Relaxed structures from a DFT study of these cases:
- a Si vacancy with added 2 H near the interface of Si2N2O on Si(001)
- a Si vacancy near the interface of Si2N2O on Si(001)

They can include metastable forms and reference structures, such as a clean host or a free molecule. Learned potentials proposed many of the starting structures, and made any amorphous part.

A periodic cell (H10N50O25Si160, charge -2), relaxed in r2SCAN:
245
Lattice="11.5491 0 0 0 11.5491 0 -0.0578 0.2343 28.0609" pbc="T T T"
O 7.352 7.473 0.104
N 11.326 0.235 0.169
N 3.5 3.333 0.35
Si 9.492 3.913 0.727
Si 6.533 11.488 0.68
Si 1.384 0.333 0.895
Si 5.098 3.699 0.924
Si 5.888 7.63 0.872
Si 1.365 7.768 0.914
Si 9.699 0.1 0.99
Si 10.481 7.806 0.992
Si 2.078 4.022 1.143
Si 1.902 9.811 2.036
Si 5.816 1.812 2.106
Si 9.627 5.869 2.079
Si 5.959 9.648 2.096
Si 5.585 5.706 2.187
Si 9.757 9.675 2.248
Si 9.528 2.064 2.253
Si 1.675 2.086 2.413
Si 1.926 5.979 2.365
Si 7.645 5.814 3.441
Si 3.9 9.759 3.38
Si 3.81 1.921 3.489
Si 7.626 1.992 3.591
Si 11.478 5.775 3.594
Si 7.785 9.622 3.563
Si 0.095 9.752 3.611
Si 11.364 2.043 3.742
Si 3.829 5.93 3.693
Si 3.834 0.046 4.889
Si 3.837 3.884 4.875
Si 7.676 3.941 4.898
Si 7.684 7.705 4.901
Si -0.007 7.768 4.907
Si 3.872 7.899 4.918
Si 7.701 11.583 4.909
Si 11.517 0.076 5.013
Si 11.482 3.949 5.049
Si 1.93 0.073 6.299
Si 5.764 0.062 6.26
Si 1.932 3.895 6.277
Si 5.75 3.938 6.254
Si 9.547 3.938 6.337
Si 1.927 7.788 6.27
Si 5.779 7.803 6.298
Si 9.609 7.752 6.271
Si 9.582 11.597 6.333
Si 5.767 2.01 7.614
Si 1.945 5.834 7.613
Si 5.746 5.846 7.639
Si 1.932 1.997 7.658
Si 9.588 1.997 7.669
Si 9.596 5.859 7.668
Si 1.904 9.697 7.657
Si 5.772 9.721 7.665
Si 9.58 9.663 7.662
Si -0.013 2 9.001
Si 3.857 2.022 9.004
Si 7.668 2.008 9.019
Si 0.008 5.806 8.971
Si 3.831 5.813 9.015
Si 7.672 5.837 9.016
Si 3.838 9.72 9.021
Si 7.677 9.721 9.044
Si 11.524 9.69 9.008
Si 0.012 7.724 10.316
Si 3.834 7.755 10.329
Si 3.851 0.12 10.375
Si 7.665 0.11 10.405
Si 0.019 3.912 10.39
Si 3.832 3.908 10.423
Si 7.673 3.915 10.409
Si 7.654 7.765 10.353
Si -0.001 11.629 10.358
Si 9.623 7.727 11.639
Si 9.628 0.122 11.722
Si 1.917 0.228 11.717
Si 5.73 7.723 11.711
Si 1.925 7.768 11.696
Si 5.75 0.188 11.78
Si 1.902 3.838 11.816
Si 5.762 3.82 11.786
Si 9.632 3.87 11.755
Si 9.634 9.664 12.94
Si 1.917 9.78 12.926
Si 9.588 5.842 13.048
Si 5.713 9.701 12.958
Si 1.92 5.848 13.084
Si 5.75 5.781 13.088
Si 9.692 1.977 13.215
Si 2.149 1.997 13.293
Si 5.532 2.014 13.295
Si 7.673 9.54 14.201
Si 3.787 9.703 14.315
Si 0.018 9.839 14.268
Si 7.673 1.931 14.418
Si 7.68 5.751 14.449
Si 11.507 5.983 14.384
Si 3.846 5.818 14.488
Si 0.088 2.05 14.608
H 3.952 1.13 15.502
H 3.299 2.921 15.565
Si -0.016 8.002 15.644
Si 7.661 11.386 15.567
Si 7.614 7.724 15.709
Si 3.776 7.814 15.703
Si 0.034 4.172 15.837
Si 7.819 3.842 15.86
Si 11.461 11.531 15.911
Si 3.836 11.294 16.013
Si 3.777 4.183 16.203
Si 9.565 8.224 16.896
Si 5.908 10.624 16.923
Si 5.672 8.144 17.043
Si 1.84 7.883 17.084
Si 9.377 11.129 17.134
Si 5.901 3.667 17.21
Si 9.74 4.413 17.285
Si 1.818 11.093 17.261
Si 1.785 4.71 17.366
O 9.292 1.004 18.006
N 1.864 9.441 18.005
N 9.104 9.598 18.046
N 1.648 6.353 18.066
N 6.082 2.181 18.261
H 10.066 3.364 18.28
O 5.322 7.249 18.427
O 1.486 3.537 18.517
Si 9.763 6.583 18.452
N 1.922 0.669 18.607
N 6.318 4.683 18.629
Si 6.163 0.48 18.715
N 8.254 7.162 19.089
Si 1.722 2.219 19.411
Si 5.51 5.968 19.416
Si 8.852 1.453 19.481
Si 6.638 3.251 19.498
Si 8.295 8.859 19.463
N 4.853 11.221 19.611
Si 3.309 0.352 19.702
Si 1.089 6.582 19.704
N 10.993 7.055 19.674
Si 1.636 9.465 19.699
N 7.501 0.474 19.882
H 7.918 6.685 19.919
O 6.81 9.383 19.946
N 3.365 2.059 19.968
N 8.238 3.007 19.972
N 4.109 5.141 20.003
O 0.063 9.677 20.066
N 2.088 7.927 20.368
O 10.119 1.169 20.457
N 2.514 10.641 20.612
Si 4.114 3.418 20.659
Si 10.825 8.414 20.732
Si 5.504 10.017 20.744
O 5.705 3.118 20.845
N 1.33 5.329 20.797
O 6.266 6.474 20.836
N 0.803 2.496 20.945
N 9.208 8.8 20.948
Si 2.994 5.481 21.242
N 4.72 8.596 21.44
Si 7.489 0.34 21.592
Si 10.841 2.075 21.594
Si 8.423 3.266 21.68
O 10.035 3.5 21.796
Si 1.335 3.911 21.784
Si 3.068 8.137 21.816
N 3.052 3.885 21.877
N 6.022 11.136 21.993
H 7.682 4.438 22.123
Si 5.902 7.456 22.103
O -0.039 8.207 22.199
Si 2.414 10.785 22.282
N 8.706 10.984 22.35
N 8.027 1.776 22.498
N 3.049 6.587 22.524
Si 8.67 9.3 22.486
O 3.604 11.733 22.739
N 7.159 8.476 22.76
O 1.066 11.425 22.853
N 2.586 9.268 22.998
Si 5.129 0.325 23.219
N 10.744 1.429 23.221
Si 9.127 0.724 23.415
N 5.164 2.037 23.386
H 6.041 2.539 23.403
N 0.801 4.266 23.442
N 5.376 6.389 23.468
H 6.777 8.802 23.649
Si 11.088 8.082 23.756
Si 0.803 1.091 23.893
O 7.942 6.061 23.865
N 10.527 6.503 23.944
N 9.719 9.128 23.926
N 2.193 2.127 23.962
Si 3.769 5.977 23.992
Si 3.868 2.609 24.299
N 3.491 4.317 24.445
Si 11.313 5.106 24.43
Si 6.521 5.97 24.611
Si 1.884 3.68 24.671
Si 2.188 9.368 24.651
Si 9.203 5.943 24.825
N 5.403 11.358 24.818
N 0.871 8.224 24.855
N 8.511 11.572 24.912
N 9.867 4.355 25.018
H 1.772 10.701 24.966
H 5.219 10.411 25.123
O 6.545 4.47 25.227
Si 9.196 10.042 25.287
N 3.204 6.79 25.41
O 0.558 0.722 25.456
O 3.453 9.303 25.742
O 6.432 7.116 25.774
N 0.663 5.541 25.881
Si 1.507 6.989 25.881
N 4.12 2.076 25.967
Si 5.411 0.975 26.072
N 6.854 1.958 26.145
O 8.069 9.196 26.118
O 8.911 6.687 26.242
N 9.785 1.744 26.325
N 1.624 3.245 26.336
O 10.408 10.496 26.284
Si 8.249 0.985 26.376
Si 9.755 3.438 26.449
Si 10.971 0.484 26.549
Si 6.869 3.625 26.602
Si 7.695 7.707 26.609
Si 3.548 7.948 26.654
Si 2.935 2.436 27.144
Si 0.792 4.424 27.265
N 8.363 3.887 27.365
N 1.989 7.676 27.394
O 5.442 11.658 27.459
O 5.774 4.24 27.576
H 10.025 8.185 27.639
N 10.782 3.985 27.696
O 4.718 8.025 27.728
O 2.401 1.013 27.78
N 8.136 0.291 28.005

A periodic cell (H10N50O25Si160, charge -1, net moment 1 μB), relaxed in r2SCAN:
245
Lattice="11.5491 0 0 0 11.5491 0 -0.0578 0.2343 28.0609" pbc="T T T"
O 7.357 7.47 0.105
N 11.325 0.232 0.17
N 3.5 3.331 0.358
Si 9.493 3.909 0.72
Si 6.535 11.483 0.673
Si 1.381 0.332 0.893
Si 5.099 3.696 0.921
Si 5.892 7.626 0.866
Si 1.366 7.765 0.911
Si 9.699 0.095 0.986
Si 10.479 7.802 0.992
Si 2.074 4.019 1.141
Si 1.898 9.806 2.038
Si 5.814 1.806 2.103
Si 9.623 5.865 2.079
Si 5.959 9.641 2.093
Si 9.525 2.059 2.25
Si 5.583 5.704 2.184
Si 9.756 9.669 2.249
Si 1.672 2.082 2.412
Si 1.923 5.975 2.365
Si 7.641 5.804 3.441
Si 3.897 9.75 3.377
Si 3.808 1.91 3.485
Si 7.623 1.983 3.589
Si 11.475 5.764 3.595
Si 7.782 9.612 3.563
Si 0.092 9.74 3.615
Si 11.36 2.034 3.742
Si 3.826 5.92 3.691
Si 3.833 3.872 4.87
Si 7.668 3.93 4.894
Si 7.675 7.695 4.899
Si 11.535 7.754 4.912
Si 3.867 7.888 4.913
Si 3.828 11.586 4.885
Si 7.694 11.573 4.906
Si 11.509 0.066 5.013
Si 11.475 3.938 5.049
Si 1.925 0.059 6.295
Si 1.927 3.883 6.271
Si 5.743 3.926 6.252
Si 9.537 3.926 6.334
Si 9.596 7.735 6.274
Si 1.927 7.772 6.27
Si 5.769 7.791 6.297
Si 5.756 11.599 6.258
Si 9.572 11.583 6.331
Si 5.76 1.998 7.613
Si 1.944 5.814 7.614
Si 5.737 5.832 7.639
Si 1.922 1.984 7.651
Si 9.569 1.984 7.662
Si 9.573 5.838 7.676
Si 1.903 9.683 7.655
Si 5.765 9.709 7.663
Si 9.568 9.651 7.664
Si 3.846 2.007 8.998
Si 7.653 1.991 9.023
Si 11.52 1.988 8.983
Si -0.003 5.806 8.958
Si 3.829 5.798 9.021
Si 7.649 5.812 9.033
Si 3.835 9.7 9.023
Si 7.664 9.698 9.049
Si 11.516 9.666 8.997
Si 0.007 7.713 10.321
Si 3.833 7.737 10.337
Si 11.509 11.612 10.329
Si 3.853 0.109 10.37
Si 7.658 0.09 10.403
Si 3.83 3.884 10.428
Si 7.634 3.882 10.432
Si 11.512 3.909 10.358
Si 7.644 7.743 10.361
Si 9.617 7.714 11.638
Si 1.886 0.132 11.667
Si 5.726 7.687 11.722
Si 1.924 7.761 11.7
Si 9.614 11.644 11.725
Si 5.747 0.118 11.787
Si 5.724 3.778 11.848
Si 1.855 3.92 11.751
Si 9.604 3.874 11.759
Si 9.632 9.644 12.947
Si 1.931 9.748 12.962
Si 5.699 9.651 12.982
Si 1.797 2 13.121
Si 5.744 5.758 13.115
Si 9.578 5.84 13.059
Si 1.914 5.862 13.105
Si 9.677 1.969 13.19
Si 5.662 1.91 13.341
H 3.125 1.991 13.797
Si 7.674 9.523 14.206
Si 0.013 9.829 14.271
Si 11.496 5.99 14.394
Si 3.796 9.74 14.367
Si 7.732 1.901 14.499
Si 7.68 5.746 14.468
Si 3.841 5.805 14.506
Si -0.002 2.042 14.691
Si 7.686 11.346 15.6
H 3.337 2.849 15.684
Si 7.612 7.72 15.728
Si 3.785 7.816 15.705
Si -0.007 8.006 15.666
Si 7.829 3.849 15.892
Si 0.035 4.195 15.863
Si 3.907 11.528 15.864
Si 11.487 11.495 15.938
Si 3.78 4.165 16.224
Si 9.569 8.212 16.907
Si 5.856 10.659 16.89
Si 1.867 7.899 17.09
Si 5.668 8.159 17.057
Si 5.905 3.666 17.233
Si 1.916 11.129 17.216
Si 9.4 11.111 17.159
Si 9.747 4.41 17.317
Si 1.803 4.721 17.386
O 9.31 0.998 18.006
N 1.923 9.469 17.986
N 1.664 6.365 18.068
N 9.12 9.583 18.056
N 6.093 2.188 18.27
H 10.091 3.347 18.288
O 5.325 7.25 18.43
O 1.496 3.541 18.518
Si 9.774 6.58 18.472
N 1.956 0.679 18.589
N 6.33 4.688 18.637
Si 6.17 0.481 18.707
N 8.262 7.156 19.098
Si 1.743 2.219 19.41
Si 5.518 5.971 19.425
Si 8.864 1.45 19.484
Si 6.653 3.255 19.51
Si 8.303 8.853 19.473
N 4.866 11.219 19.606
Si 3.328 0.358 19.701
Si 1.103 6.592 19.711
N 11.005 7.057 19.677
Si 1.656 9.482 19.682
N 7.511 0.472 19.875
H 7.921 6.679 19.926
O 6.818 9.383 19.94
N 3.383 2.064 19.973
N 8.254 3.008 19.971
N 4.119 5.142 20.006
O 0.076 9.677 20.032
N 2.098 7.94 20.361
O 10.133 1.166 20.455
N 2.521 10.653 20.608
Si 4.128 3.421 20.669
Si 10.841 8.426 20.727
Si 5.514 10.018 20.743
N 1.342 5.332 20.794
O 6.276 6.478 20.84
N 0.817 2.495 20.941
O 5.721 3.125 20.855
N 9.222 8.804 20.949
Si 3.004 5.483 21.244
N 4.728 8.599 21.438
Si 7.498 0.342 21.589
Si 10.857 2.072 21.592
Si 8.441 3.268 21.681
O 10.053 3.5 21.792
Si 1.344 3.912 21.782
Si 3.076 8.143 21.814
N 3.061 3.889 21.881
N 6.031 11.14 21.99
H 7.703 4.444 22.119
Si 5.909 7.46 22.107
O -0.025 8.226 22.196
Si 2.423 10.791 22.28
N 8.714 10.986 22.348
N 8.039 1.778 22.495
N 3.055 6.593 22.523
Si 8.679 9.302 22.487
O 3.612 0.19 22.734
N 7.165 8.484 22.757
O 1.074 11.427 22.852
N 2.596 9.274 22.996
Si 5.137 0.328 23.218
N 10.754 1.43 23.22
Si 9.137 0.726 23.412
N 5.174 2.039 23.391
H 6.05 2.544 23.406
N 0.808 4.267 23.439
N 5.381 6.392 23.469
H 6.776 8.828 23.636
Si 11.097 8.087 23.752
Si 0.811 1.091 23.894
O 7.946 6.065 23.864
N 10.534 6.506 23.936
N 9.726 9.129 23.926
N 2.201 2.128 23.964
Si 3.774 5.98 23.992
Si 3.876 2.611 24.301
N 3.497 4.32 24.447
Si 11.318 5.108 24.424
Si 6.526 5.971 24.611
Si 2.195 9.372 24.648
Si 1.891 3.681 24.668
Si 9.21 5.949 24.819
N 5.407 11.356 24.816
N 0.878 8.228 24.852
N 8.518 11.573 24.911
N 9.872 4.359 25.015
H 1.782 10.706 24.965
H 5.215 10.41 25.121
O 6.549 4.469 25.225
Si 9.2 10.041 25.287
N 3.206 6.79 25.411
O 0.563 0.725 25.459
O 3.457 9.304 25.744
O 6.436 7.112 25.779
N 0.664 5.544 25.88
Si 1.509 6.992 25.877
N 4.124 2.076 25.971
Si 5.412 0.973 26.07
N 6.856 1.956 26.148
O 8.073 9.198 26.12
O 8.919 6.691 26.238
N 9.787 1.745 26.328
N 1.629 3.248 26.336
O 10.411 10.496 26.286
Si 8.252 0.984 26.372
Si 9.757 3.44 26.444
Si 10.973 0.484 26.547
Si 6.871 3.624 26.598
Si 7.7 7.707 26.607
Si 3.551 7.948 26.652
Si 2.937 2.435 27.144
Si 0.794 4.426 27.259
N 8.365 3.889 27.364
N 1.99 7.676 27.395
O 5.441 11.653 27.458
O 5.776 4.237 27.577
H 10.025 8.18 27.639
N 10.784 3.986 27.695
O 4.718 8.023 27.73
O 2.402 1.013 27.785
N 8.137 0.286 28.005

A periodic cell (H10N50O25Si160, charge -1, net moment 1 μB), relaxed in r2SCAN:
245
Lattice="11.5491 0 0 0 11.5491 0 -0.0578 0.2343 28.0609" pbc="T T T"
O 7.355 7.471 0.106
N 11.327 0.231 0.168
N 3.502 3.33 0.357
Si 9.494 3.909 0.721
Si 6.537 11.484 0.672
Si 1.384 0.332 0.89
Si 5.101 3.696 0.922
Si 5.891 7.626 0.867
Si 1.369 7.765 0.911
Si 9.701 0.096 0.984
Si 10.483 7.803 0.991
Si 2.077 4.02 1.139
Si 1.907 9.808 2.033
Si 5.819 1.808 2.104
Si 9.629 5.865 2.079
Si 5.966 9.642 2.095
Si 9.531 2.059 2.25
Si 5.589 5.704 2.186
Si 9.762 9.671 2.248
Si 1.678 2.082 2.41
Si 1.931 5.976 2.364
Si 7.65 5.806 3.443
Si 3.905 9.754 3.376
Si 3.814 1.913 3.485
Si 7.63 1.984 3.59
Si 11.484 5.767 3.594
Si 7.791 9.612 3.565
Si 0.102 9.746 3.608
Si 11.367 2.037 3.74
Si 3.834 5.922 3.692
Si 3.839 0.04 4.884
Si 3.843 3.875 4.871
Si 7.681 3.931 4.896
Si 7.69 7.695 4.905
Si 0.001 7.761 4.903
Si 3.877 7.892 4.912
Si 7.708 11.574 4.909
Si 11.524 0.069 5.009
Si 11.488 3.941 5.047
Si 5.755 3.931 6.25
Si 1.937 0.064 6.295
Si 5.769 0.052 6.256
Si 1.939 3.887 6.273
Si 9.554 3.929 6.335
Si 9.622 7.741 6.274
Si 1.936 7.778 6.267
Si 5.779 7.795 6.297
Si 9.591 11.587 6.331
Si 5.777 2.002 7.609
Si 1.953 5.822 7.611
Si 5.748 5.835 7.638
Si 1.938 1.989 7.653
Si 9.603 1.987 7.663
Si 9.613 5.843 7.673
Si 1.911 9.688 7.653
Si 5.775 9.713 7.664
Si 9.592 9.656 7.666
Si -0.001 1.987 9.003
Si 3.864 2.012 8.995
Si 7.68 2 9.008
Si 0.027 5.787 8.983
Si 3.835 5.807 9.017
Si 7.681 5.847 9.006
Si -0.013 9.671 9.009
Si 3.841 9.702 9.021
Si 7.683 9.704 9.04
Si 0.016 7.709 10.322
Si 3.835 7.743 10.338
Si 3.847 0.113 10.365
Si 7.696 0.097 10.385
Si 0.04 3.886 10.407
Si 3.836 3.892 10.419
Si 7.719 3.921 10.376
Si 7.653 7.76 10.366
Si -0.002 11.616 10.354
Si 9.625 7.723 11.641
Si 1.919 0.138 11.721
Si 9.639 0.1 11.729
Si 5.799 3.912 11.729
Si 1.925 7.735 11.701
Si 5.726 7.729 11.725
Si 5.766 11.642 11.733
Si 9.65 3.886 11.761
Si 1.931 3.827 11.853
Si 1.926 9.718 12.958
Si 5.679 9.679 13.012
Si 9.63 9.652 12.954
Si 5.89 2.017 13.107
Si 1.931 5.836 13.11
Si 5.759 5.805 13.118
Si 9.593 5.851 13.062
Si 9.715 1.979 13.187
Si 1.947 1.909 13.285
H 4.677 2.062 13.967
Si 7.667 9.546 14.21
Si 0.011 9.826 14.274
Si 11.51 5.982 14.398
Si 3.76 9.739 14.393
Si 7.788 1.928 14.521
Si 3.851 5.814 14.51
Si 7.69 5.778 14.47
Si 0.025 2.022 14.697
H 3.37 2.86 15.639
Si 7.624 11.366 15.608
Si 3.772 7.813 15.709
Si 7.593 7.751 15.738
Si -0.016 8 15.665
Si 3.722 11.586 15.821
Si 7.824 3.884 15.898
Si 0.031 4.181 15.861
Si 11.443 11.484 15.949
Si 3.781 4.175 16.217
Si 5.734 10.727 16.841
Si 9.558 8.222 16.908
Si 1.851 7.885 17.095
Si 5.637 8.191 17.062
Si 5.897 3.684 17.237
Si 1.864 11.095 17.227
Si 9.354 11.12 17.155
Si 9.748 4.417 17.317
Si 1.793 4.709 17.383
O 9.292 1.011 18
N 1.887 9.441 18.001
N 1.65 6.35 18.069
N 9.1 9.591 18.056
N 6.082 2.206 18.269
H 10.073 3.354 18.293
O 5.31 7.268 18.436
O 1.489 3.53 18.516
Si 9.763 6.586 18.468
N 1.929 0.661 18.597
N 6.322 4.703 18.639
Si 6.141 0.493 18.693
N 8.251 7.155 19.095
Si 1.726 2.206 19.408
Si 5.502 5.984 19.424
Si 8.845 1.456 19.479
Si 6.64 3.267 19.511
Si 8.287 8.852 19.471
N 4.851 11.217 19.604
Si 3.309 0.347 19.697
Si 1.09 6.583 19.712
N 10.994 7.055 19.676
Si 1.637 9.469 19.694
N 7.49 0.476 19.863
H 7.912 6.676 19.924
O 6.804 9.384 19.935
N 3.368 2.055 19.967
N 8.24 3.014 19.972
N 4.104 5.143 20.001
O 0.061 9.676 20.051
O 10.114 1.167 20.45
N 2.084 7.928 20.369
N 2.514 10.639 20.612
Si 4.111 3.416 20.66
Si 10.826 8.42 20.732
Si 5.499 10.018 20.739
N 1.327 5.325 20.797
O 6.262 6.48 20.84
N 0.804 2.488 20.939
O 5.705 3.128 20.852
N 9.205 8.796 20.95
Si 2.991 5.478 21.244
N 4.716 8.598 21.439
Si 7.486 0.34 21.579
Si 10.842 2.068 21.588
Si 8.43 3.268 21.682
O 10.042 3.497 21.793
Si 1.333 3.904 21.781
Si 3.065 8.137 21.817
N 3.05 3.882 21.877
N 6.02 11.138 21.985
H 7.692 4.442 22.126
Si 5.897 7.461 22.108
O -0.038 8.214 22.198
Si 2.416 10.784 22.282
N 8.701 10.983 22.342
N 8.027 1.774 22.489
N 3.047 6.585 22.524
Si 8.667 9.3 22.487
O 3.604 11.732 22.739
N 7.152 8.484 22.76
O 1.066 11.421 22.853
N 2.587 9.267 23
Si 5.13 0.324 23.216
N 10.743 1.424 23.216
Si 9.125 0.722 23.407
N 5.167 2.036 23.387
H 6.042 2.542 23.392
N 0.8 4.262 23.44
N 5.374 6.391 23.471
H 6.76 8.835 23.635
Si 11.088 8.084 23.755
Si 0.803 1.089 23.89
O 7.941 6.067 23.865
N 10.528 6.503 23.941
N 9.718 9.128 23.924
N 2.194 2.124 23.962
Si 3.768 5.976 23.992
Si 3.87 2.608 24.296
N 3.491 4.316 24.444
Si 11.312 5.105 24.425
Si 6.521 5.972 24.612
Si 1.885 3.677 24.667
Si 2.188 9.369 24.652
Si 9.204 5.946 24.823
N 5.405 11.354 24.815
N 0.869 8.226 24.856
N 8.512 11.572 24.909
N 9.866 4.356 25.017
H 1.774 10.703 24.969
H 5.21 10.41 25.12
O 6.548 4.471 25.227
Si 9.195 10.041 25.286
N 3.202 6.787 25.412
O 0.558 0.724 25.455
O 3.452 9.301 25.746
O 6.431 7.114 25.78
N 0.66 5.54 25.88
Si 1.505 6.989 25.878
N 4.122 2.075 25.967
Si 5.412 0.972 26.067
N 6.855 1.956 26.147
O 8.07 9.197 26.122
O 8.913 6.689 26.241
N 9.786 1.743 26.328
N 1.629 3.245 26.336
O 10.406 10.495 26.286
Si 8.25 0.984 26.37
Si 9.756 3.437 26.446
Si 10.971 0.483 26.545
Si 6.87 3.624 26.598
Si 7.697 7.707 26.607
Si 3.548 7.945 26.652
Si 2.938 2.434 27.142
Si 0.793 4.424 27.259
N 8.364 3.886 27.366
N 1.988 7.672 27.395
O 5.443 11.654 27.458
O 5.777 4.239 27.577
H 10.028 8.177 27.639
N 10.784 3.983 27.696
O 4.715 8.021 27.733
O 2.404 1.013 27.782
N 8.138 0.287 28.005

A periodic cell (H10N50O25Si160, charge -1, net moment 1 μB), relaxed in r2SCAN:
245
Lattice="11.5491 0 0 0 11.5491 0 -0.0578 0.2343 28.0609" pbc="T T T"
O 7.354 7.472 0.109
N 11.325 0.236 0.174
N 3.5 3.337 0.36
Si 9.492 3.914 0.725
Si 6.534 11.488 0.679
Si 1.382 0.336 0.896
Si 5.1 3.703 0.925
Si 5.889 7.63 0.872
Si 1.365 7.771 0.915
Si 9.698 0.102 0.99
Si 10.479 7.809 0.991
Si 2.075 4.026 1.145
Si 1.902 9.813 2.037
Si 5.816 1.814 2.106
Si 9.624 5.872 2.078
Si 5.961 9.647 2.098
Si 5.584 5.709 2.189
Si 9.758 9.676 2.248
Si 9.527 2.066 2.253
Si 1.674 2.088 2.414
Si 1.925 5.982 2.367
Si 7.646 5.813 3.442
Si 3.9 9.761 3.378
Si 3.81 1.921 3.487
Si 7.626 1.992 3.592
Si 11.476 5.775 3.594
Si 7.787 9.621 3.565
Si 0.096 9.753 3.61
Si 11.362 2.045 3.743
Si 3.828 5.93 3.693
Si 3.833 0.047 4.885
Si 3.837 3.884 4.872
Si 7.676 3.94 4.895
Si 7.685 7.705 4.9
Si -0.009 7.769 4.903
Si 3.871 7.9 4.913
Si 7.702 11.583 4.908
Si 11.515 0.076 5.01
Si 11.48 3.95 5.048
Si 5.75 3.94 6.25
Si 1.929 0.072 6.293
Si 5.764 0.062 6.255
Si 1.931 3.896 6.271
Si 9.546 3.939 6.335
Si 1.926 7.788 6.263
Si 5.778 7.805 6.291
Si 9.61 7.752 6.273
Si 9.582 11.597 6.331
Si 1.93 1.997 7.65
Si 5.77 2.011 7.608
Si 1.944 5.834 7.605
Si 5.746 5.849 7.632
Si 1.902 9.696 7.649
Si 9.588 1.997 7.662
Si 9.596 5.855 7.671
Si 5.774 9.721 7.658
Si 9.581 9.667 7.666
Si -0.013 2.001 8.993
Si 3.856 2.023 8.991
Si 7.668 2.008 9.013
Si 0.011 5.807 8.971
Si 3.831 5.824 9.001
Si 7.668 5.841 9.015
Si 3.838 9.711 9.007
Si 7.675 9.718 9.044
Si 11.527 9.688 9.007
Si 3.853 0.113 10.349
Si 0.011 7.725 10.317
Si 3.833 7.756 10.327
Si -0.009 0.086 10.352
Si 7.674 0.111 10.397
Si 0.008 3.908 10.385
Si 3.833 3.918 10.399
Si 7.676 3.915 10.399
Si 7.653 7.765 10.356
Si 9.622 7.728 11.639
Si 9.627 0.117 11.725
Si 1.925 0.191 11.698
Si 5.727 7.722 11.71
Si 1.924 7.768 11.693
Si 5.746 0.155 11.755
Si 1.908 3.879 11.794
Si 5.753 3.851 11.768
Si 9.627 3.881 11.757
Si 9.633 9.663 12.945
Si 1.917 9.768 12.938
Si 5.71 9.691 12.967
Si 5.748 5.791 13.099
Si 9.585 5.848 13.054
Si 1.922 5.862 13.095
Si 2.076 2 13.217
Si 5.563 2.009 13.222
Si 9.68 1.982 13.201
Si 7.673 9.538 14.204
Si 3.787 9.699 14.325
Si 0.014 9.838 14.273
Si 11.504 5.987 14.388
Si 7.656 1.931 14.454
Si 3.845 5.82 14.498
Si 7.679 5.757 14.456
Si 0.084 2.05 14.642
H 3.952 1.123 15.513
H 3.309 2.919 15.603
Si 7.652 11.376 15.581
Si 7.612 7.727 15.718
Si 3.775 7.814 15.716
Si -0.015 8.004 15.654
Si 0.036 4.184 15.85
Si 7.811 3.856 15.877
Si 11.462 11.52 15.925
Si 3.835 11.288 16.024
Si 3.773 4.192 16.22
Si 9.564 8.226 16.904
Si 5.902 10.62 16.941
Si 1.84 7.885 17.097
Si 5.671 8.143 17.055
Si 9.372 11.132 17.147
Si 5.898 3.67 17.23
Si 9.739 4.412 17.296
Si 1.819 11.093 17.277
Si 1.785 4.717 17.384
O 9.289 1.007 18.009
N 1.864 9.442 18.012
N 9.101 9.599 18.048
N 1.645 6.357 18.075
N 6.082 2.184 18.268
H 10.067 3.357 18.281
O 5.32 7.246 18.432
O 1.485 3.536 18.52
Si 9.764 6.586 18.462
N 1.922 0.672 18.613
N 6.318 4.685 18.639
Si 6.16 0.483 18.729
N 8.252 7.165 19.089
Si 1.721 2.22 19.421
Si 5.508 5.968 19.43
Si 8.852 1.454 19.49
Si 6.64 3.252 19.51
Si 8.292 8.86 19.472
N 4.851 11.221 19.617
Si 3.308 0.354 19.713
Si 1.087 6.584 19.719
N 10.991 7.054 19.681
Si 1.632 9.466 19.71
N 7.501 0.476 19.888
H 7.911 6.686 19.917
O 6.806 9.385 19.944
N 3.365 2.061 19.972
N 8.24 3.01 19.977
N 4.107 5.141 20.01
O 0.057 9.676 20.064
N 2.085 7.929 20.376
O 10.123 1.169 20.458
N 2.51 10.643 20.618
Si 4.114 3.418 20.669
Si 10.822 8.416 20.74
N 1.33 5.327 20.803
O 6.268 6.477 20.842
Si 5.504 10.016 20.753
O 5.706 3.117 20.853
N 0.804 2.495 20.951
N 9.204 8.8 20.953
Si 2.993 5.48 21.251
N 4.719 8.595 21.444
Si 7.489 0.341 21.6
Si 10.842 2.073 21.6
Si 8.427 3.268 21.688
O 10.038 3.5 21.799
Si 1.334 3.91 21.793
Si 3.067 8.138 21.826
N 3.051 3.884 21.885
N 6.023 11.137 21.998
H 7.685 4.441 22.128
Si 5.901 7.457 22.112
O -0.04 8.211 22.204
Si 2.414 10.787 22.29
N 8.708 10.985 22.354
N 8.03 1.777 22.503
N 3.047 6.587 22.531
Si 8.668 9.301 22.494
O 3.604 0.189 22.734
N 7.154 8.482 22.764
O 1.065 11.425 22.859
N 2.588 9.27 23.005
Si 5.128 0.328 23.224
N 10.745 1.43 23.226
Si 9.129 0.725 23.421
N 5.166 2.039 23.392
H 6.044 2.539 23.417
N 0.8 4.265 23.448
N 5.375 6.389 23.472
H 6.768 8.818 23.647
Si 11.087 8.084 23.762
Si 0.804 1.092 23.899
O 7.941 6.065 23.868
N 10.527 6.504 23.947
N 9.718 9.128 23.931
N 2.195 2.127 23.968
Si 3.769 5.978 23.999
Si 3.87 2.611 24.306
Si 11.312 5.107 24.433
N 3.491 4.318 24.451
Si 6.521 5.97 24.616
Si 1.885 3.68 24.676
Si 2.187 9.371 24.658
Si 9.203 5.946 24.827
N 5.398 11.358 24.822
N 0.87 8.227 24.86
N 8.51 11.572 24.917
N 9.866 4.356 25.021
H 1.775 10.706 24.972
H 5.213 10.411 25.127
O 6.547 4.469 25.228
Si 9.194 10.041 25.293
N 3.203 6.791 25.416
O 0.559 0.724 25.463
O 3.452 9.304 25.75
O 6.43 7.114 25.781
N 0.661 5.543 25.885
Si 1.506 6.991 25.884
N 4.121 2.079 25.974
Si 5.409 0.975 26.076
O 8.067 9.197 26.125
N 6.853 1.958 26.151
O 8.911 6.689 26.245
N 9.784 1.744 26.33
N 1.626 3.247 26.343
O 10.406 10.497 26.29
Si 8.248 0.986 26.378
Si 9.754 3.438 26.451
Si 10.97 0.485 26.552
Si 6.868 3.626 26.603
Si 7.695 7.707 26.612
Si 3.548 7.949 26.658
Si 2.936 2.438 27.15
Si 0.791 4.426 27.266
N 8.362 3.888 27.369
N 1.988 7.676 27.399
O 5.44 11.656 27.463
O 5.774 4.244 27.578
H 10.026 8.183 27.638
N 10.782 3.986 27.699
O 4.716 8.026 27.735
O 2.403 1.016 27.788
N 8.135 0.291 28.01
